{"compound": "InAl7N8", "space_group": "Cm", "system": "Al-site Pt (PtAl), ordered compound, not a random alloy, Wyckoff site 2a, 4 × N at d_avg = 1.91 Å", "method": "DFT-HSE06", "nearest-neighbour distance d_NN of Pt (neighbour: N), charge -1 [Å]": 2.13, "distance of the Pt atom from the lattice site, charge -1 [Å]": 0.14, "nearest-neighbour distance d_NN of Pt (neighbour: N), charge -2 [Å]": 2.06, "distance of the Pt atom from the lattice site, charge -2 [Å]": 0.48, "nearest-neighbour distance d_NN of Pt (neighbour: N), charge -3 [Å]": 2.08, "distance of the Pt atom from the lattice site, charge -3 [Å]": 0.71}
{"compound": "GaAl7N8", "space_group": "Cm", "system": "Pt on Ga's site, an ordered alloy", "method": "DD-RSH-CAM", "nearest-neighbour distance d_NN of Pt (neighbour: N), charge 0 [Å]": 2.08, "distance of the Pt atom from the lattice site, charge 0 [Å]": 0.02, "nearest-neighbour distance d_NN of Pt (neighbour: N), charge -1 [Å]": 2.11, "distance of the Pt atom from the lattice site, charge -1 [Å]": 0.15, "nearest-neighbour distance d_NN of Pt (neighbour: N), charge -2 [Å]": 2.06, "distance of the Pt atom from the lattice site, charge -2 [Å]": 0.43}